Crystal; Symmetry; Case; Method; Remark; Result
HfZrO4; Pc; Al on Zr's site next to W on Hf's site, polar orthorhombic phase, Hf and Zr in alternate (001) planes, charge -2, spin 3/2, about C1 symmetry; PBEsol on HSE06 geometries; -; "N↑ − N↓ summed over all Al atoms 0.01 electrons; N↑ − N↓ summed over all Hf atoms 0.06 electrons; N↑ − N↓ summed over all O atoms 0.71 electrons; N↑ − N↓ summed over all W atoms 2.01 electrons; N↑ − N↓ summed over all Zr atoms 0.21 electrons"
monoclinic HfO2; -; Al_Hf-Zr_Hf, charge 0, spin 1/2, about C1 symmetry, nucleus: Hf with 7 O at 2.02 to 2.29 Å, 2.29 Å from the atom with the most spin; r²SCAN on HSE06 geometries; "a lower, rearranged state exists; the isotropic part lacks core polarization"; "isotropic hyperfine coupling constant of ¹⁷⁷Hf -15.1 MHz; axial part (A∥ − A_iso)/2 of the ¹⁷⁷Hf hyperfine tensor -0.76 MHz"